When BrLi₇N₂ (Cmmm) is calculated with HSE06, the theoretical smallest direct band-gap energy E_g,dir is 2.97 eV and the theoretical band gap including spin-orbit coupling is 2.66 eV.
We ran HSE06 on half-Heusler LiCdAs (F-43m) and found that its theoretical smallest direct band-gap energy E_g,dir is 0.69 eV and its theoretical band gap including spin-orbit coupling is 0.60 eV.
When the potassium chromium oxide K₄CrO₄ (P-1) is calculated with HSE06, the theoretical smallest direct band-gap energy E_g,dir is 3.13 eV.
When VPO₄ (vanadium(III) orthophosphate) (Pnma) is calculated with HSE06, the theoretical smallest direct band-gap energy E_g,dir is 3.48 eV.
We ran r2SCAN+rVV10 on C₂₂H₂₂N₄NiO₄ (P-1) and found that its theoretical smallest direct band-gap energy E_g,dir is 1.48 eV.
We ran HSE06 on cubic perovskite potassium magnesium trichloride and found that its theoretical smallest direct band-gap energy E_g,dir is 6.28 eV and its theoretical band gap including spin-orbit coupling is 5.81 eV.
When the cesium rubidium gold fluoride CsRbAuF₆ (Cm) is calculated with HSE06, the theoretical smallest direct band-gap energy E_g,dir is 2.62 eV and the theoretical band gap including spin-orbit coupling is 2.58 eV.
When As₃Ba₄KO (I4/mcm) is calculated with HSE06, the theoretical smallest direct band-gap energy E_g,dir is 1.98 eV and the theoretical band gap including spin-orbit coupling is 1.90 eV.
We ran HSE06 on Li₂PbS₂Se₂Si (C2) and found that its theoretical smallest direct band-gap energy E_g,dir is 2.72 eV, its theoretical band gap including spin-orbit coupling is 1.76 eV and its theoretical direct gap E_g,dir with spin-orbit coupling included is 1.93 eV.
We ran r2SCAN+rVV10 on the rubidium sodium thallium chloride Rb₂NaTlCl₆ (P2₁/c) and found that its theoretical smallest direct band-gap energy E_g,dir is 2.71 eV and its theoretical band gap including spin-orbit coupling is 2.68 eV.
When Cd₂OTe (I-42d) is calculated with GW (G0W0@HSE06), the theoretical smallest direct band-gap energy E_g,dir is 0.91 eV, the quasi-particle pole strength at the valence band top is 0.76 and the spectral weight of the quasiparticle peak at the CBM is 0.80.
When GaAmTeO6 (P-31c) is calculated with HSE06, the theoretical smallest direct band-gap energy E_g,dir is 3.27 eV.
When the potassium zinc uranium nitride KZnUN₃ (P2₁/m) is calculated with HSE06, the theoretical smallest direct band-gap energy E_g,dir is 2.40 eV, the theoretical band gap including spin-orbit coupling is 2.22 eV and the theoretical direct gap E_g,dir with spin-orbit coupling included is 2.26 eV.
We ran HSE06 on Sc₂(SeO₃)₃ (scandium(III) selenite) (P6₃/m) and found that its theoretical smallest direct band-gap energy E_g,dir is 5.83 eV and its theoretical band gap including spin-orbit coupling is 5.71 eV.
When BiScO₃ (bismuth scandium oxide) (R3c) is calculated with HSE06, the theoretical smallest direct band-gap energy E_g,dir is 4.36 eV, the theoretical band gap including spin-orbit coupling is 3.83 eV and the theoretical direct gap E_g,dir with spin-orbit coupling included is 3.90 eV.
We ran HSE06 on the cesium barium neptunium selenide Cs₂BaNpSe₄ (P2/m) and found that its theoretical smallest direct band-gap energy E_g,dir is 1.90 eV.
When Ag₂K₂O₆Te (C2/m) is calculated with HSE06, the theoretical smallest direct band-gap energy E_g,dir is 2.06 eV and the theoretical band gap including spin-orbit coupling is 1.97 eV.
When aluminogermanate sodalite Al₃BrGe₃Na₄O₁₂ is calculated with HSE06, the theoretical smallest direct band-gap energy E_g,dir is 5.47 eV, the theoretical band gap including spin-orbit coupling is 5.33 eV and the theoretical direct gap E_g,dir with spin-orbit coupling included is 5.33 eV.
We ran HSE06 on the praseodymium terbium ytterbium sulfide PrTbYb₂S₆ (P2₁/m) (remark: 4f levels left out) and found that its theoretical smallest direct band-gap energy E_g,dir is 1.54 eV.
When the strontium bismuth chromium oxide SrBiCr₂O₆ (P1) is calculated with HSE06, the theoretical smallest direct band-gap energy E_g,dir is 1.80 eV and the theoretical band gap including spin-orbit coupling is 1.66 eV.
When Fr2MgFe(CN)6 (Fm-3m) is calculated with HSE06, the theoretical smallest direct band-gap energy E_g,dir is 6.00 eV, the theoretical band gap including spin-orbit coupling is 5.69 eV and the theoretical direct gap E_g,dir with spin-orbit coupling included is 5.96 eV.
We ran HSE06 on Ba₂CdF₂S₂ (P-4m2) and found that its theoretical smallest direct band-gap energy E_g,dir is 3.35 eV and its theoretical band gap including spin-orbit coupling is 3.32 eV.
When C8H7N5O2 (P-1) is calculated with HSE06, the theoretical smallest direct band-gap energy E_g,dir is 3.38 eV and the theoretical band gap including spin-orbit coupling is 3.34 eV.
We ran HSE06 on GaVBr4 (C2/m) and found that its theoretical smallest direct band-gap energy E_g,dir is 1.05 eV.